crystal & system & functional & remark & initial-state contribution to the Ga 1s binding energy shift from the average over Ga atoms in the defect-free film [eV] & initial-state Ga 1s core-level shift (CLS) from the same atom's binding energy in the pristine structure [eV] \\
\hline
amorphous-phase InGaZnO$_4$ & Ga atom (bonded to 5 O; 3.87 Å from the defect) at an O vacancy (charge 0; the missing O was bonded to 1 In, 1 Ga and 1 Zn; nearest metals In at 1.6 Å, Ga at 1.7 Å, Zn at 2.2 Å, Zn at 3.0 Å and Ga at 3.6 Å) & r2SCAN & not checked against measurements; a learned potential made the glass; with the core hole its sign may differ & 0.46 & -0.01 \\